First-principles data

Task: estimate the WC result for NaCl-type barium monosulfide (+1.5% biaxial strain in the (001) plane, other dimensions held) (remark: doubtful).
Answer: effective mass of electrons 0.40 m₀

Q: What does MACE-MPA-0+D3(BJ) (machine-learned potential) give for LuOBiS2 (P4/nmm) (remark: without LO-TO splitting)?
A: The highest phonon wavenumber at q = 0 (without LO–TO splitting) is 479 cm^-1.